Calculated properties

Calculations on a Sb-on-As substitution (site 1 of 2) in Y8SiAs4S3 (space group R-3m) (1/8 substitution) with SG4 yield a density of electronic states g(E) within roughly 0.4 eV on either side of the Fermi level of 0.249 states/eV per atom.
With HSE06, we obtain for LaRu2Ge2 (100) (space group I4/mmm) (slab thickness = 4.3 Å) (remark: doubtful: it includes the strain energy of another functional's geometry) a γ_surf of 1.89 J/m^2.
With SG4, we obtain for the (10-10) surface of CaAuSb (space group P63mc) (4.0 Å film) (remark: doubtful: it includes the strain energy of another functional's geometry) a γ_surf of 0.82 J/m^2.
Calculations on YScIn2N4 (space group P21/m) with SOGGA (remark: doubtful) yield an orientationally averaged effective hole mass (harmonic average) of 0.503 m_0.
Calculations on a neutral V-on-Cr antisite (14-fold site) in V2Cr3 (space group I4/mmm) (25-atom cell, V-rich) with HSE06 (remark: doubtful: it includes the strain energy of another functional's geometry) yield a defect formation energy of -0.10 eV.
Calculations on neutral antisite Ge on the Sn sublattice (site 1 of 2) in SnSi2Ge3 (space group Pmm2) (24-atom supercell, elemental reference states) with HSE06 (remark: doubtful: it includes the strain energy of another functional's geometry) yield a defect formation energy of -0.28 eV.
Calculations on neutral antisite Ge on the Si sublattice in Ta4C2SiGe (space group P-6m2) (32-atom supercell, elemental reference states) with PBEsol yield a defect formation energy of 0.17 eV.
Calculations on the (110) surface of FeSi (space group Pm-3m) (9.7 Å film) with r²SCAN+rVV10 yield a workfunction of 5.05 eV.